compound; symmetry; system; functional; remark; surface energy σ [J/m^2]; lab value
Ni25Si9; P-3, no. 147; (10-10) facet, no spin; r2SCAN; -; 2.2; -
SnTe; P213, no. 198; (100) facet; r2SCAN+rVV10; -; 0.4; -
LiPr2TaO6; P21/c, no. 14; (011) facet; r2SCAN; perhaps lowered by a distortion; 1.2; -
Zr5Pd5Cu2Au8; P2/c; (20-1) surface; r2SCAN; -; 1.5; -
CsPaSc2As2Te2; R-3m, no. 166; (0001) facet; r2SCAN; -; 0.4; -
Zr14NbAg2Hg2Sn; P42/m, no. 84; (111) facet; r2SCAN+rVV10; -; 2.1; -
Ta3W; Immm, no. 71; (114) facet; r2SCAN; -; 3.1; -
face-centered cubic Co; -; (111) facet; r2SCAN; -; 2.4; Co (Fm-3m): mean surface energy = 1.95 J/m² (solid-vapour, near melting point)
KTl3Cr2V2Cl10F2; P1, no. 1; (1-10) facet; r2SCAN; -; 0.1; -
Zr6CuAu2; Fmmm; (010) surface; r2SCAN; -; 1.7; -
Mg30SiTe32; Cm, no. 8; (100) facet; r2SCAN+rVV10; may be polar; 0.5; -
CsBeNbSe4; I-4, no. 82; (310) facet; r2SCAN; may be polar; 0.2; -